Computed values

According to DFT-PBEsol, monoclinic Ga2Al2SiO8(001) in C2/m, #12 (thickness t = 7.5 Å) has an E_vac − E_CBM of 5.28 eV.

According to DFT-PBEsol, orthorhombic Si2As2O(010) in Cmc21, #36 (thickness t = 12.6 Å) has an E_vac − E_CBM of 4.53 eV.

When Bi2Te3 (R-3m) is measured, the electron affinity is 5.2 eV. At the DFT (LDA) level, a sheet of Bi2Te3 in R-3m (3 layers) shows an E_vac − E_CBM of 4.80 eV.

According to optB88-vdW, cotunnite-type strontium dihydride(001) in Pnma, #62 (thickness t = 7.2 Å) has an E_vac − E_CBM of 1.63 eV.